Computed values

We ran r²SCAN on monoclinic Sc4NCl5 (C2/m, monoclinic) and found that its reflectance (450 nm) is 34 %, its reflectance (550 nm) is 44 %, its reflectance (633 nm) is 33 % and its reflectance (650 nm) is 32 %.